When substitutional Ni at a top-layer Si site of the Si/Ti-terminated TiSi(210) surface (b < c < a setting) is calculated with RPBE on rescaled rev-vdW-DF2 geometries (remark: the same calculation in rev-vdW-DF2 missed its lab check on pure metals), the ΔE$_{subst}$ with ferromagnetic Ni(s) as source and Si(s) as sink is 1.65 eV and the segregation energy ΔE$_{seg}$ referenced to a like site 5.0 Å beneath the surface (negative values favour this site) is 0.87 eV.